[hybrid DFT (HSE06)] Rb₂KSc(BO₃)₂ [P3̄m1, trigonal]: total magnetic moment per atom = 0.00 μ_B/atom
[r2SCAN+rVV10] SiCH₂Br₂ [C222₁, orthorhombic]: total magnetic moment per atom = 0.00 μ_B/atom
[DFT (r2SCAN)] Sr₃CaF₈ [Pm3̄m, cubic]: total magnetic moment per atom = 0.00 μ_B/atom
[r2SCAN+rVV10] Ac₃Ge₂S₃ [I4/mmm, tetragonal]: total magnetic moment per atom = 0.00 μ_B/atom